Simulation summary

DFT (PBEsol) gives IrRbKCsH6 in F-43m, No. 216 (remark: doubtful: the cell and its end members may not have kept one structure) an enthalpy of mixing ΔH_mix from the Fm-3m end members Cs2RbIrH6 and K2RbIrH6 of 6.306 meV per atom.